DFT results

Compound, Method, Remark, Result
single magnesium adatom at a close-packed step of Al(100), transition-state theory on r2SCAN+rVV10, this method missed its lab check on barriers, hop-over (roll-over) step-descent rate per path at 25 °C 450 s⁻¹; hop-over (roll-over) step-descent rate per path at 100 °C 52000 s⁻¹; hop-over (roll-over) step-descent rate per path at 250 °C 1.2e+07 s⁻¹; hop-over (roll-over) step-descent rate per path at 400 °C 2.4e+08 s⁻¹
single Bi atom adsorbed at the B step edge (triangular microfacet) of Ru(0001), transition-state theory on r2SCAN+rVV10 with PBEsol's prefactor, this method missed its lab check on barriers; the slab's magnetism may be an artefact, hop-over (roll-over) step-descent rate per path at 25 °C 9.8 s⁻¹; hop-over (roll-over) step-descent rate per path at 100 °C 1600 s⁻¹; hop-over (roll-over) step-descent rate per path at 250 °C 540000 s⁻¹; hop-over (roll-over) step-descent rate per path at 400 °C 1.4e+07 s⁻¹
single Ti adatom at an A step (with a square microfacet) of Rh(111), transition-state theory on RPBE with PBEsol's prefactor, the same calculation in r2SCAN+rVV10 missed its lab check on barriers, hop-over (roll-over) step-descent rate per path at 25 °C 5.1 s⁻¹; hop-over (roll-over) step-descent rate per path at 100 °C 1200 s⁻¹; hop-over (roll-over) step-descent rate per path at 250 °C 550000 s⁻¹; hop-over (roll-over) step-descent rate per path at 400 °C 1.7e+07 s⁻¹
single manganese adatom at a close-packed step of Ir(100), transition-state theory on PBEsol with r2SCAN+rVV10's prefactor, the same calculation in r2SCAN+rVV10 missed its lab check on barriers, hop-over (roll-over) step-descent rate per path at 25 °C 7e-08 s⁻¹; hop-over (roll-over) step-descent rate per path at 100 °C 0.00065 s⁻¹; hop-over (roll-over) step-descent rate per path at 250 °C 22 s⁻¹; hop-over (roll-over) step-descent rate per path at 400 °C 7200 s⁻¹
single Sb adatom at an A step (with a square microfacet) of Cu(111), transition-state theory on RPBE with r2SCAN+rVV10's prefactor, the same calculation in r2SCAN+rVV10 missed its lab check on barriers, hop-over (roll-over) step-descent rate per path at 25 °C 120 s⁻¹; hop-over (roll-over) step-descent rate per path at 100 °C 12000 s⁻¹; hop-over (roll-over) step-descent rate per path at 250 °C 2.5e+06 s⁻¹; hop-over (roll-over) step-descent rate per path at 400 °C 4.7e+07 s⁻¹
a single Bi adatom at a B step (with a triangular microfacet) of Pt(111), transition-state theory on PBEsol, the same calculation in r2SCAN+rVV10 missed its lab check on barriers, hop-over (roll-over) step-descent rate per path at 25 °C 170 s⁻¹; hop-over (roll-over) step-descent rate per path at 100 °C 17000 s⁻¹; hop-over (roll-over) step-descent rate per path at 250 °C 3.2e+06 s⁻¹; hop-over (roll-over) step-descent rate per path at 400 °C 5.8e+07 s⁻¹
single Pt atom adsorbed at the B step edge (triangular microfacet) of Mg(0001), transition-state theory on r2SCAN+rVV10, "this method missed its lab check on barriers; the adatom is metastable, as it's lower once it enters or rearranges the surface", hop-over (roll-over) step-descent rate per path at 25 °C 0.26 s⁻¹; hop-over (roll-over) step-descent rate per path at 100 °C 97 s⁻¹; hop-over (roll-over) step-descent rate per path at 250 °C 82000 s⁻¹; hop-over (roll-over) step-descent rate per path at 400 °C 3.5e+06 s⁻¹
single Al atom adsorbed at the B step edge (triangular microfacet) of Re(0001), transition-state theory on PBEsol with r2SCAN+rVV10's prefactor, the same calculation in r2SCAN+rVV10 missed its lab check on barriers, hop-over (roll-over) step-descent rate per path at 25 °C 27000 s⁻¹; hop-over (roll-over) step-descent rate per path at 100 °C 1.2e+06 s⁻¹; hop-over (roll-over) step-descent rate per path at 250 °C 9.1e+07 s⁻¹; hop-over (roll-over) step-descent rate per path at 400 °C 1e+09 s⁻¹
single Co atom adsorbed at the B step edge (triangular microfacet) of Zr(0001), transition-state theory on PBEsol, the same calculation in r2SCAN+rVV10 missed its lab check on barriers; functionals disagree on its spin, hop-over (roll-over) step-descent rate per path at 25 °C 2.9e-10 s⁻¹; hop-over (roll-over) step-descent rate per path at 100 °C 7.7e-06 s⁻¹; hop-over (roll-over) step-descent rate per path at 250 °C 0.85 s⁻¹; hop-over (roll-over) step-descent rate per path at 400 °C 530 s⁻¹
single Cr atom adsorbed at the B step edge (triangular microfacet) of Ag(111), transition-state theory on r2SCAN+rVV10, this method missed its lab check on barriers, hop-over (roll-over) step-descent rate per path at 25 °C 170000 s⁻¹; hop-over (roll-over) step-descent rate per path at 100 °C 4.4e+06 s⁻¹; hop-over (roll-over) step-descent rate per path at 250 °C 1.8e+08 s⁻¹; hop-over (roll-over) step-descent rate per path at 400 °C 1.4e+09 s⁻¹
single tin adatom at a close-packed step of Mo(110), transition-state theory on RPBE with r2SCAN+rVV10's prefactor, the same calculation in r2SCAN+rVV10 missed its lab check on barriers, hop-over (roll-over) step-descent rate per path at 25 °C 1.3 s⁻¹; hop-over (roll-over) step-descent rate per path at 100 °C 350 s⁻¹; hop-over (roll-over) step-descent rate per path at 250 °C 220000 s⁻¹; hop-over (roll-over) step-descent rate per path at 400 °C 7.7e+06 s⁻¹
single Al adatom at an A step (with a square microfacet) of Os(0001), transition-state theory on RPBE with r2SCAN+rVV10's prefactor, the same calculation in r2SCAN+rVV10 missed its lab check on barriers, hop-over (roll-over) step-descent rate per path at 25 °C 6.3e+10 s⁻¹; hop-over (roll-over) step-descent rate per path at 100 °C 1.5e+11 s⁻¹